DFT results

formula & symmetry & method & Rb 4p PDOS per atom integrated over occupied states & VBM-referenced center of mass of the occupied Rb 4p partial DOS [eV] & Fe 3d PDOS per atom integrated over occupied states & VBM-referenced center of mass of the occupied Fe 3d partial DOS [eV] & S 3p PDOS per atom integrated over occupied states & VBM-referenced center of mass of the occupied S 3p partial DOS [eV] \\
\hline
Rb$_{3}$FeS$_{3}$ & Cmce, #64 & r2SCAN+rVV10 & 6.0 & -10.72 & 6.2 & -3.59 & 5.1 & -1.63 \\